Computed values

Within DFT-LDA, CuPt-ordered GaP0.5As0.5 (11-20) (3.9 Å slab) is found to have a surface formation energy of 0.72 J m⁻².
Within r2SCAN meta-GGA, a neutral vacancy on the Al sublattice (V_Al) (6-fold site) in magnesium aluminum oxide Mg3Al2O6 (R3m) (supercell of 44 atoms) is found to have a mean radial displacement of the defect's first coordination shell (positive outward) of 0.276 Å and a greatest distance moved by any host atom of 0.299 Å.
Within DFT-LDA, the (010) surface of Ge2SiN4 (P21/m) (6.0 Å film) is found to have an average nearest-neighbor distance ⟨dNN⟩ of 1.723 Å, a film thickness t from the outermost nuclear positions of 5.072 Å and a minimum interatomic distance of 1.621 Å.
Within PET-OMat-S (machine-learned potential), Ce on the In site (Ce_In) in corundum-type In2O3 (R-3c) (1 in every 12 substituted) is found to have a substitutional energy of -4.40 eV.